crystal & system & method & remark & result \\
\hline
breakdown of CH$_{2}$C already adsorbed on Al/Co-terminated CoAl(110) into CH$_{2}$* and adsorbed C & - & harmonic transition-state theory on rev-vdW-DF2 & this method missed its lab check on barriers & log10 of the forward rate constant in s⁻¹ at 200 °C -7.7; log10 of the forward rate constant in s⁻¹ at 300 °C -4.1; log10 of the forward rate constant in s⁻¹ at 400 °C -1.6 \\
H-elimination step cyclo[CCH(O)CH$_{2}$CH$_{2}$CCHCH$_{2}$CH$_{2}$]* → cyclo[CCH(O)CH$_{2}$CH$_{2}$CCHCH$_{2}$CH]* + H* on an Ru(0001) slab & - & harmonic transition-state theory on rev-vdW-DF2 & this method missed its lab check on barriers & log10 of the forward rate constant in s⁻¹ at 200 °C 10.8; log10 of the forward rate constant in s⁻¹ at 300 °C 11.3; log10 of the forward rate constant in s⁻¹ at 400 °C 11.6; log10(k$_{rev}$/s⁻¹) at 300 °C, per site at unit coverages 7.4 \\
the reaction SiF2CH3* → SiFCH3* + F* on Si-terminated hexagonal MoSi2(10-11) & - & harmonic transition-state theory on RPBE//rev-vdW-DF2 & no saddle was found on the path & log10 of the forward rate constant in s⁻¹ at 200 °C 10.9; log10 of the forward rate constant in s⁻¹ at 300 °C 11.4; log10 of the forward rate constant in s⁻¹ at 400 °C 11.7; log10(k$_{rev}$/s⁻¹) at 300 °C, per site at unit coverages 11.6 \\
reaction CCCC* → 2 C2* on Al-terminated θ-CuAl2(001) & - & harmonic transition-state theory on r²SCAN+rVV10//rev-vdW-DF2 & the same calculation in rev-vdW-DF2 missed its lab check on barriers; the surface itself rearranges & log10 of the forward rate constant in s⁻¹ at 200 °C 1.2; log10 of the forward rate constant in s⁻¹ at 300 °C 3.3; log10 of the forward rate constant in s⁻¹ at 400 °C 4.8; log10(k$_{rev}$/s⁻¹) at 300 °C, per site at unit coverages 4.8 \\
CCH$_{2}$CHCCCH$_{2}$CHC* + O* → CCHCH$_{2}$CCCHCHC* + OH* on Ir(111) & - & harmonic transition-state theory on rev-vdW-DF2 & this method missed its lab check on barriers & log10 of the forward rate constant in s⁻¹ at 200 °C, per site at unit coverages 1.7; log10 of the forward rate constant in s⁻¹ at 300 °C, per site at unit coverages 3.8; log10 of the forward rate constant in s⁻¹ at 400 °C, per site at unit coverages 5.2; log10(k$_{rev}$/s⁻¹) at 300 °C, per site at unit coverages 3.7 \\
ring-opening reaction of cyclo[CH(O)CHCHCHCH]* to adsorbed CHCHCHCHCHO over Mo(110) & - & harmonic transition-state theory on optB88-vdW//rev-vdW-DF2 & the same calculation in rev-vdW-DF2 missed its lab check on barriers & log10 of the forward rate constant in s⁻¹ at 200 °C 6.2; log10 of the forward rate constant in s⁻¹ at 300 °C 7.4; log10 of the forward rate constant in s⁻¹ at 400 °C 8.3; lg(k$_{rev}$/s⁻¹) at 300 °C 3.3 \\
CH$_{3}$C* + O* → CH$_{2}$C* + OH* on Rh(211) & - & harmonic transition-state theory on optB88-vdW//rev-vdW-DF2 & the same calculation in rev-vdW-DF2 missed its lab check on barriers & log10 of the forward rate constant in s⁻¹ at 200 °C, per site at unit coverages 4.7; log10 of the forward rate constant in s⁻¹ at 300 °C, per site at unit coverages 6.0; log10 of the forward rate constant in s⁻¹ at 400 °C, per site at unit coverages 7.0; log10(k$_{rev}$/s⁻¹) at 300 °C, per site at unit coverages 5.2 \\
dissociation of adsorbed SiHF$_{3}$ into adsorbed SiHF$_{2}$ and an adsorbed F atom on Ni-terminated δ-Ni$_{2}$Si(100) (axes b < a < c) & - & harmonic transition-state theory on optB88-vdW//rev-vdW-DF2 & the same calculation in rev-vdW-DF2 missed its lab check on barriers; it probably has a faster way to split & log10 of the forward rate constant in s⁻¹ at 200 °C 4.5; log10 of the forward rate constant in s⁻¹ at 300 °C 6.0; log10 of the forward rate constant in s⁻¹ at 400 °C 7.0; log10(k$_{rev}$/s⁻¹) at 300 °C, per site at unit coverages 7.5; log10 of the reactive sticking coefficient at 300 °C -1.9 \\
decomposition of adsorbed CH$_{3}$C(CH$_{2}$)N to adsorbed CH$_{3}$CN and adsorbed CH$_{2}$ on the Cu(111) surface & - & harmonic transition-state theory on RPBE//rev-vdW-DF2 & - & log10 of the forward rate constant in s⁻¹ at 200 °C -0.6; log10 of the forward rate constant in s⁻¹ at 300 °C 2.0; log10 of the forward rate constant in s⁻¹ at 400 °C 3.8; log10(k$_{rev}$/s⁻¹) at 300 °C, per site at unit coverages 4.9 \\
the reaction Ni(acac)* → Ni(CH3C(O)CHC(CH2)O)* + H* on Si-terminated NiSi2(111) & acac: acetylacetonate & harmonic transition-state theory on RPBE//rev-vdW-DF2 & the barrier may be far too high, as the path may not begin at the reactant's lowest pose & log10 of the forward rate constant in s⁻¹ at 200 °C 1.6; log10 of the forward rate constant in s⁻¹ at 300 °C 3.6; log10 of the forward rate constant in s⁻¹ at 400 °C 5.1; log10(k$_{rev}$/s⁻¹) at 300 °C, per site at unit coverages 3.2 \\
Zn(C$_{2}$H$_{5}$) + H → Zn + C$_{2}$H$_{6}$ (all species adsorbed on W(110)) & - & harmonic transition-state theory on optB88-vdW//rev-vdW-DF2 & the same calculation in rev-vdW-DF2 missed its lab check on barriers; a lower path, on which other bonds change too, may exist & log10 of the forward rate constant in s⁻¹ at 200 °C, per site at unit coverages -2.8; log10 of the forward rate constant in s⁻¹ at 300 °C, per site at unit coverages -0.1; log10 of the forward rate constant in s⁻¹ at 400 °C, per site at unit coverages 1.9; log10(k$_{rev}$/s⁻¹) at 300 °C, per site at unit coverages 0.4 \\
CH$_{3}$NH* → CH$_{2}$NH* + H* on Al/Sc-terminated Al$_{3}$Sc(111) & - & harmonic transition-state theory on r²SCAN+rVV10//rev-vdW-DF2 & the same calculation in rev-vdW-DF2 missed its lab check on barriers & log10 of the forward rate constant in s⁻¹ at 200 °C 3.7; log10 of the forward rate constant in s⁻¹ at 300 °C 5.2; log10 of the forward rate constant in s⁻¹ at 400 °C 6.3; log10(k$_{rev}$/s⁻¹) at 300 °C, per site at unit coverages 2.9 \\
HCO* → CO* + H* on Ru/Si-terminated RuSi(110) with the CsCl structure & - & harmonic transition-state theory on rev-vdW-DF2 & this method missed its lab check on barriers; the saddle is mainly another motion than the bond's breaking & log10 of the forward rate constant in s⁻¹ at 200 °C 10.0; log10 of the forward rate constant in s⁻¹ at 300 °C 10.7; log10 of the forward rate constant in s⁻¹ at 400 °C 11.2; log10(k$_{rev}$/s⁻¹) at 300 °C, per site at unit coverages 0.5 \\
O$_{2}$* → 2 O* on Al/Ir-terminated IrAl(110) & - & harmonic transition-state theory on rev-vdW-DF2 & this method missed its lab check on barriers; it probably has a faster way to split; the saddle is mainly another motion than the bond's breaking & log10 of the forward rate constant in s⁻¹ at 200 °C 11.9; log10 of the forward rate constant in s⁻¹ at 300 °C 12.1; log10 of the forward rate constant in s⁻¹ at 400 °C 12.1; log10(k$_{rev}$/s⁻¹) at 300 °C, per site at unit coverages -25.2; log10 of the reactive sticking coefficient at 300 °C 0.0 \\
CH$_{3}$N(CH$_{3}$)CH$_{2}$CN(CH$_{3}$)CH$_{3}$* + O* → CH$_{3}$N(CH$_{2}$)CH$_{2}$CN(CH$_{3}$)CH$_{3}$* + OH* on Ni(111) & - & harmonic transition-state theory on r²SCAN+rVV10//rev-vdW-DF2 & the same calculation in rev-vdW-DF2 missed its lab check on barriers; close to its periodic image, so may depend on the cell's size & log10 of the forward rate constant in s⁻¹ at 200 °C, per site at unit coverages 1.7; log10 of the forward rate constant in s⁻¹ at 300 °C, per site at unit coverages 3.6; log10 of the forward rate constant in s⁻¹ at 400 °C, per site at unit coverages 5.0; log10(k$_{rev}$/s⁻¹) at 300 °C, per site at unit coverages 3.1 \\
the reaction CpH* → (Cp)* + H* on Si-terminated MnP-type RhSi(011) (axes b < a < c) & - & harmonic transition-state theory on r²SCAN+rVV10//rev-vdW-DF2 & the same calculation in rev-vdW-DF2 missed its lab check on barriers & log10 of the forward rate constant in s⁻¹ at 200 °C 2.9; log10 of the forward rate constant in s⁻¹ at 300 °C 4.8; log10 of the forward rate constant in s⁻¹ at 400 °C 6.1; log10(k$_{rev}$/s⁻¹) at 300 °C, per site at unit coverages 7.0; log10 of the reactive sticking coefficient at 300 °C 0.0 \\